First-principles data

tetragonal Sc$_{4}$ZrN$_{5}$ in I4/m (in the unit cell of Y$_{4}$ZrN$_{5}$) was studied in r2SCAN, where its calculated band-gap energy equals 0.0 eV.